Mg2CdP2 (P3m1) was studied in r²SCANh, where its computed band gap equals 1.66 eV. Ti3Sn (Pm-3m) (+1% uniaxial strain along [111], other dimensions held) was studied in HSEsol, where its computed band gap equals 0.00 eV.